{"compound": "monoclinic In15PbS16Se8(110)", "space_group": "Pm", "method": "r2SCAN", "remark": "may be polar", "surface energy [J m⁻²]": 0.36}
{"compound": "cubic CaO2", "space_group": "Pa-3", "method": "r2SCAN", "energy separation to the next conduction band at the CBM [eV]": 0.00, "smallest separation ΔE_min to the next band for near-edge hole states [eV]": 0.00, "hole effective mass in the lightest direction [m0]": 3.05, "largest principal effective mass of holes [m0]": 3.05, "depth of the highest opposite-spin valence state below the valence band maximum [eV]": 0.00, "vertical energy spacing from the valence band edge to the next band below [eV]": 0.00}
{"compound": "orthorhombic Ba4OSb2", "space_group": "Pcca", "method": "HSE06", "calculated direct band gap [eV]": 1.01}
{"compound": "orthorhombic F24K4RuSb3(012)", "space_group": "Pmmm", "method": "r2SCAN", "surface energy [J m⁻²]": 0.16}
{"compound": "monoclinic C7Sc6Ta2", "space_group": "C2/m", "method": "r2SCAN", "remark": "the magnetic order is undecided", "largest local moment [μ_B]": 0.03, "saturation magnetisation μ_0M_s [T]": 0.05, "absolute spin polarisation at the Fermi level [%]": 23}
{"compound": "W2Tc2O13", "space_group": "C2", "system": "(001) surface", "method": "r2SCAN+U+rVV10", "E_vac − E_VBM (semilocal DFT) [eV]": 8.50, "electron affinity χ from a semilocal functional [eV]": 5.78}
{"compound": "triclinic BeCdIn8PbSe20Zn4", "space_group": "P1", "method": "r2SCAN+rVV10", "mass per unit volume [g/cm^3]": 5.53, "formation energy with respect to competing phases [meV/atom]": 42, "E_coh [eV/atom]": 3.26}
{"compound": "LiBSe2", "space_group": "P-4m2", "system": "face: (0 0 1)", "method": "r2SCAN+rVV10, with faces that a learned potential relaxed and DFT didn't", "energy of formation of a 5 nm nanocrystal based on surface slabs optimised with an ML potential instead of DFT [eV/atom]": -0.505}